Q: What does rev-vdW-DF2 give for cyclo[CCHCHCHCH] adsorbed on Ir(111) precovered with 3.9 N per nm² (cell cross-section 1.03 nm^2)?
A: The smallest bond length between C of the adsorbate and Ir of the surface is 2.01 Å, the length of the longest C-C bond within the adsorbed species is 1.47 Å and the C-H bond length of the adsorbed species is 1.09 Å.

Q: What does r2SCAN+rVV10 give for the band of the O-H stretch of OH bonded to Si (one mode per cell) at the reacting site after the step O-H* + Hf(OiPr)4 → O-Hf(OiPr)3* + iPrOH on (101)-oriented alpha-cristobalite SiO2 with 4.9 Q3 Si-OH surface sites per nm² (supercell cross-section 1.6 nm²) (remark: the product may have lower forms)?
A: The ⟨d⟩ of the stretching bonds is 0.962 Å and the Cartesian force constant of the bonded pair projected onto the bond axis is 49.7 eV/Å².

Task: estimate the LAK on r2SCAN geometries result for an O atom (bonded to 3 In; 3.26 Å from the defect) at interstitial H (charge -1; as a hydroxyl; nearest metals Zn at 2.5 Å, In at 2.6 Å, In at 2.8 Å, In at 2.9 Å and In at 3.3 Å) in amorphous indium gallium zinc oxide with an atomic ratio of In:Ga:Zn = 10:1:1 (remark: such values missed their lab check; a learned potential made the glass; it may ionize in a larger cell; metals trap two of the electrons, and in HSE06 such forms are almost never as stable as charge +1).
Answer: electric quadrupole coupling constant C_Q of the O-17 nucleus 4.11 MHz

Task: estimate the r2SCAN result for a Zn atom (bonded to 4 O; 2.95 Å from the defect) at interstitial H (charge -1; as H on metal; nearest metals Zn at 1.6 Å, Zn at 1.8 Å, Zn at 2.7 Å, Zn at 3.0 Å and Ga at 3.1 Å) in amorphous indium gallium zinc oxide with an atomic ratio of In:Ga:Zn = 1:1:4 (remark: not checked against measurements; a learned potential made the glass; usually not the lowest form at this charge; without the cell's charged background, about 0.2 eV higher per unit of positive charge; with the core hole its sign may differ).
Answer: Zn 1s binding energy shift without final-state effects, relative to the Zn average in the defect-free film 0.00 eV and Zn 1s binding energy shift in the initial-state approximation, relative to the same atom without the defect 0.04 eV

Task: estimate the harmonic transition-state theory on optB88-vdW//rev-vdW-DF2 result for the reaction Ru(PF3)5* → Ru(PF3)4* + PF3* on Ru(0001) precovered with 1.9 PF3 per nm² (1.59 nm² cell) (remark: the same calculation in rev-vdW-DF2 missed its lab check on clean surfaces' barriers; any barrier to entering the layer is left out; the saddle is mainly another motion than the bond's breaking; may be too fast, as any rise to the separated fragments isn't counted; further bonds break past the saddle).
Answer: common logarithm of the reaction probability per surface collision from the gas phase at 300 °C, layer blocking not included -1.2

Q: What does HISS give for an O dangling bond (backed by one Al) with added H near the interface of amorphous Al2O3 on monolayer MoS2 (0.3 Å from interface 2 on the amorphous Al2O3 side) (remark: one site in one model; includes a wider rearrangement of the stack; a lower structure may be missing; a form with H as a separate proton is probably lower; not checked against measurements)?
A: The E_bind (free H atom reference, >0 = bound), EF = E_VBM of single-layer MoS2 is 3.11 eV.

Q: What does HSE06 give for the N-N pair (N_O–N_O) in HfO2 [Pca21] (S = 1/2 center of charge +3 and roughly C1 symmetry, on one O site coordinated by 3 Hf at 2.10 Å on average and another by 4 Hf at 2.18 Å on average) (remark: the electron may be partly the host's own)?
A: The total spin-up minus spin-down population of the Hf atoms is 0.10 electrons, the total spin-up minus spin-down population of the N atoms is 0.79 electrons and the total spin-up minus spin-down population of the O atoms is 0.12 electrons.

Task: estimate the r2SCAN result for a C vacancy near the SiO2/4H-SiC(1-100) interface (distance to interface 2: 1.2 Å, within 4H-SiC, site coordination: 4 Si) (remark: one site in one model; the same calculation in HSE06 missed its lab check).
Answer: effective correlation energy U_eff at charge state 0 1.26 eV

Task: estimate the RPBE on r2SCAN geometries result for vacancy-assisted Sn migration in RhSi [Pnma] (at a Si lattice site with a paired Si vacancy, cell axes ordered b < a < c, rich limits bounded by the pure elements or by spontaneously forming vacancies, no competing compounds included) (remark: the same calculation in r2SCAN missed its lab check; diffusion in real samples may be far faster).
Answer: activation energy of diffusion with equilibrium vacancies, Rh-rich 2.20 eV and activation energy of diffusion with equilibrium vacancies, Si-rich 3.78 eV

Task: estimate the HSE06 result for a Si atom (bonded to 3 Si at 2.33 Å; 0.0 Å from the defect's centre; 1.1 Å into the Si from the interface) at a Si dangling bond (backed by three Si, a centre of the Pb family) (charge 0; spin moment 1 μB; 1.1 Å into the Si from the interface) in a stack of structural model 2 of SiO2 on (111)-oriented Si (remark: one small model of the interface).
Answer: q_Si (IAO, ground state) -0.01 e

Task: estimate the HSE06 ΔSCF on r2SCAN+rVV10 geometries result for an N atom (bonded to N, and to N of the surface) of intact adsorbed N2O on bare AlN(10-10) (coverage 1.08 per nm²) (remark: not checked against measurements).
Answer: N 1s binding energy shift relative to N bonded to N in gas-phase N2O -3.72 eV

Q: What does PBEsol on HSE06 geometries give for the Nb-F pair (Nb_Zr–F_i) in m-ZrO2 (charge -1, spin 1/2, about C1 symmetry, nucleus: Zr with 7 O at 2.06 to 2.24 Å, 3.42 Å from the atom with the most spin)?
A: The Voronoi spin population of the atom is 0.014 electrons.

Task: estimate the rev-vdW-DF2 result for an ordered monolayer of the phosphonic acid C12H24F3O3P (R-PO(OH)2 → RPO3H* + ½ H2, R = 12,12,12-trifluorododecyl) on unfunctionalized RuAl(110) (grafting density 3.19 molecules/nm², 2 per simulation cell) (remark: this kind of calculation missed its lab check; r2SCAN+rVV10's magnetism here may be an artefact; such tilts were far too large).
Answer: average chain tilt angle with respect to the surface normal 56 degrees

Q: What does LAK on r2SCAN geometries give for an O atom (bonded to 2 Ga and 1 Zn; 2.70 Å from the defect) at an O vacancy holding one H (charge -1; as H on metal; the missing O was bonded to 2 Ga and 1 Zn; nearest metals Ga at 1.5 Å, Ga at 1.5 Å, Zn at 2.1 Å, Zn at 3.5 Å and Zn at 3.6 Å) in amorphous indium gallium zinc oxide with an atomic ratio of In:Ga:Zn = 1:4:1 (remark: such values missed their lab check; a learned potential made the glass; metals trap two of the electrons, and in HSE06 such forms are almost never as stable as charge +1)?
A: The electric quadrupole coupling constant C_Q of the O-17 nucleus is 5.59 MHz.

Q: What does ωB97M-V//r2SCAN+rVV10 give for the reaction SnH* + F* + H2(g) → SnH2* + HF(g) at a top Sn atom (originally bonded to 6 F) on SnF4(001) (1.65 nm² cell) (remark: not checked against measurements; a state may be metastable)?
A: The ΔE_uptake of the ligand is 0.38 eV.

Task: estimate the RPBE//rev-vdW-DF2 result for the reaction HfHCpN* → HfCpN* + H* on Hf/N-terminated HfN(100) (remark: this method puts whole depositions too far uphill).
Answer: reaction energy with each species adsorbed separately 0.78 eV